DFT results

We ran PBEsol on Nb$_{2}$ZrC$_{2}$ [R-3m, no. 166] and found that its lowest Γ-point phonon frequency excluding acoustic modes (imaginary reported as negative) is 122.8 cm-1, its phonon-limited in-plane resistivity ρ$_{ab}$ at 300 K is 20.02 μΩ·cm, its ρ$_{ph}$(300 K) along c is 26.38 μΩ·cm, its electron-phonon mass enhancement parameter λ is 0.233 and its electronic MFP λ$_{e}$ (T = 300 K) is 12.30 nm. When PbRh$_{4}$Sr$_{4}$Si$_{3}$ [I4mm, no. 107] is calculated with PET-MAD-S 1.6 (machine-learned potential) (remark: doubtful: it relaxed to a cell whose proportions differ from the given one's by over 8%), the lowest Γ-point phonon frequency excluding acoustic modes (imaginary reported as negative) is 78.08 cm-1.